Calculated properties

| Compound | Space group | Case | Method | Density of states within about 0.4 eV of the Fermi energy [states/eV per atom] |
|---|---|---|---|---|
| hexagonal Ag3Pt2La | No. 191 | - | PBEsol | 0.337 |
| trigonal SnNiY | No. 157 | In atom occupying a Sn lattice site (In_Sn), 1/9 substitution | HSE06 | 0.349 |
| alpha-Ti | No. 194 | substitutional Sr impurity (Sr_Ti), dopant: Sr, 3.12% | PBEsol | 1.294 |
| A15 Nb3Te | - | - | optB88-vdW | 0.532 |
| Sr2Cu3O5 | Cmmm | In substituting for Sr, 1 in 8 | optB88-vdW | 0.264 |
| tetragonal InZnPt2Sr | No. 119 | Cd atom occupying a Zn lattice site (Cd_Zn), 1/5 substitution | HSE06 | 0.358 |
| hexagonal InTi3N2 | No. 194 | neutral missing Ti atom (v_Ti) (6-fold site), supercell of 48 atoms | r²SCAN+D3(BJ) | 0.482 |
| monoclinic Zn3Cu2Sc2 | No. 12 | Cd atom occupying a Zn lattice site (Cd_Zn) (12-fold site), 1/12 substitution | HSE03 | 0.489 |